Computed values

| formula | space group | theory | volume [Å³ per atom] |
|---|---|---|---|
| tetragonal CoNiZn2 | P4/mmm, #123 | hybrid DFT (HSE06) | 12.5 |
| tetragonal ordered La2Si0.5Ge0.5S | I-4m2, #119 | PET-OMat-S (machine-learned potential) | 27.9 |